Q: What does GGA-PBEsol give for a neutral Ga vacancy in Zr7AgGa2 (P4/mmm)?
A: The change in total supercell magnetisation on introducing a vacancy is 0.00 Bohr magnetons.

Q: What does r²SCAN give for a neutral O vacancy in Li2MgZrO4 (Imm2)?
A: The change in total supercell magnetisation on introducing a vacancy is 0.00 Bohr magnetons.

Task: estimate the HSE result for the neutral O vacancy (V_O) in trigonal ordered Rb₀.₅K₀.₅TaTeO₆ (P312).
Answer: change in total supercell magnetisation on introducing a vacancy 0.00 Bohr magnetons

Q: What does r2SCANh give for the neutral O vacancy (V_O) in tetragonal barium molybdate?
A: The change in total supercell magnetisation on introducing a vacancy is 0.00 Bohr magnetons.

Task: estimate the r2SCAN+rVV10 result for the neutral Cl vacancy (V_Cl) in triclinic BeHf₄Zr₂Cl₁₂ (P1).
Answer: change in total supercell magnetisation on introducing a vacancy 1 Bohr magnetons

Task: estimate the r²SCAN result for a neutral S vacancy in K3WS4 (Pnma).
Answer: change in total supercell magnetisation on introducing a vacancy 0.11 Bohr magnetons

Task: estimate the r²SCAN result for a neutral Si vacancy in Si39C41 (Pm).
Answer: change in total supercell magnetisation on introducing a vacancy 0.00 Bohr magnetons

Q: What does r²SCAN give for the neutral Fe vacancy (Vac_Fe) in cubic VFeRuAl (F4̄3m)?
A: The change in total supercell magnetisation on introducing a vacancy is 0.00 Bohr magnetons.

Task: estimate the r²SCAN result for the neutral Y vacancy (V_Y) in monoclinic LuY₉Co₈Al₆ (Pm).
Answer: change in total supercell magnetisation on introducing a vacancy 0.09 Bohr magnetons

Q: What does r²SCAN give for the neutral Ir vacancy (V_Ir) in orthorhombic Ir₂Ga (Pbam)?
A: The change in total supercell magnetisation on introducing a vacancy is 0.00 Bohr magnetons.

Q: What does r2SCAN+rVV10 give for the neutral N vacancy (V_N) in hexagonal Sc₄AlZrN₄ (P6₃/mmc)?
A: The change in total supercell magnetisation on introducing a vacancy is 0.00 Bohr magnetons.

Q: What does r2SCAN+rVV10 give for a neutral O vacancy in Ba2HfSnO6 (Fm-3m)?
A: The change in total supercell magnetisation on introducing a vacancy is 0.00 Bohr magnetons.